DFT results

| crystal | symmetry | system | theory | remark | result |
|---|---|---|---|---|---|
| CsRbCaBr4 | I4mm | - | PBEsol | without LO-TO splitting | highest-frequency Γ mode without LO–TO splitting 226 1/cm |
| monoclinic NS | P2_1/c | pressurized to 1.5 GPa | PET-OMat-S+D3(BJ) (machine-learned potential) | doubtful: a label or description may not fit the structure that was computed | lowest zone-center optical phonon frequency (negative if imaginary) 115.5 1/cm |